Calculated properties

DFT-PBEsol run on AgNi (space group Pm-3m) finished: E_form = 0.30 eV/atom
DFT-PBE run on ZrHf2Nb2N5 (space group Imm2) finished: E_form = -1.40 eV/atom